Cd₂S₂SnTe (P3̄m1)
functional: hybrid DFT (HSE06)
remark: doubtful: it includes the strain energy of another functional's geometry
E_f: -0.42 eV per atom

Hf₄PbSe₈Te₂ (P3m1)
functional: rev-vdW-DF2
E_f: -0.96 eV per atom

Ba5Ga5Al (P-6m2)
functional: DFT (PBEsol)
E_f: -0.37 eV per atom

ZnSn2Se3 (Immm)
functional: hybrid DFT (HSE06)
remark: doubtful: it includes the strain energy of another functional's geometry
E_f: -0.41 eV per atom

Ag2MnGaSe4 (Ama2)
functional: DFT (PBEsol)
E_f: -0.26 eV per atom

Ti5SSe8Te (P3m1)
functional: PET-MAD-S 1.6 (machine-learned potential)
remark: doubtful: it includes the strain energy of another functional's geometry
E_f: -1.28 eV per atom

AsF₃Ge₃O₄ (P1)
functional: SevenNet-0 (machine-learned potential)
remark: doubtful: it relaxed to a cell whose proportions differ from the given one's by over 8%
E_f: -1.59 eV per atom

CsErS2 (P63/mmc)
functional: DFT (PBEsol)
remark: not the ground state
E_f: -1.81 eV per atom

CdMgSe₆Zn₄ (Cm)
functional: MACE-MPA-0 (machine-learned potential)
E_f: -0.79 eV per atom

Mg2ZrGeO6 (R3)
functional: MACE-MPA-0 (machine-learned potential)
E_f: -2.70 eV per atom

carbon dioxide (CO₂) (C2/m)
functional: SevenNet-0 (machine-learned potential)
E_f: -0.84 eV per atom

MgNa2SiSe4 (I-42m)
functional: PET-OMat-S (machine-learned potential)
E_f: -0.89 eV per atom

GaLi₃Te₄ (I4̄2m)
functional: hybrid DFT (HSE06)
E_f: -0.57 eV per atom

FeRh4ZnIn2 (P4/mmm)
functional: rVV10
E_f: -0.29 eV per atom

Ba4PbSeI2 (P2/m)
functional: DFT (PBEsol)
E_f: -1.49 eV per atom

Al2V3Mo2 (R-3m)
functional: hybrid DFT (HSE06)
E_f: -0.23 eV per atom

ScAuAg (I4mm)
functional: DFT (r2SCAN)
E_f: -0.63 eV per atom

PtSi₂Ti (Pmmm)
functional: PET-MAD-S 1.6 (machine-learned potential)
remark: doubtful: it relaxed to a cell whose proportions differ from the given one's by over 8%
E_f: -0.61 eV per atom

CsMg₂PRbSb (P3̄m1)
functional: DFT (PBEsol)
E_f: -0.42 eV per atom

WTiCrC3 (P-6m2), P-6m2 order with 0% unlike pairs
functional: DFT (r2SCAN)
E_f: -0.09 eV per atom

Cu₂GaY₄Zn (R3̄m)
functional: hybrid DFT (HSE06)
E_f: -0.41 eV per atom

FeGa₂Hf (Cmcm)
functional: GAM
remark: doubtful: it includes the strain energy of another functional's geometry
E_f: -0.35 eV per atom

Cu₃NiPt₂ (Pmmm)
functional: OFR2
E_f: -0.09 eV per atom

Cu9In2Ge (P4/mmm)
functional: WC
E_f: 0.04 eV per atom

Al₄CoNi₂Rh (Amm2)
functional: PET-OMat-S (machine-learned potential)
E_f: -0.73 eV per atom

MgMnO3 (Cmcm)
functional: DFT (r2SCAN)
remark: not the ground state
E_f: -2.23 eV per atom

C₄MoTa₃ (R3̄m)
functional: hybrid DFT (HSE06)
E_f: -0.51 eV per atom

Ni₄Pt₃ (Imm2)
functional: DFT (PBEsol)
E_f: -0.03 eV per atom

CrCu₃ (Pmmn)
functional: PET-OMat-S (machine-learned potential)
remark: not the ground state
E_f: 0.22 eV per atom

BaHfSe₃ (I4/mcm)
functional: DFT (r2SCAN)
E_f: -1.90 eV per atom

AuCd₄In₂Ir (P6̄m2)
functional: DFT (PBEsol)
E_f: -0.09 eV per atom

S₃Se₃Sn₂Zr (R3)
functional: r2SCAN+rVV10
E_f: -0.84 eV per atom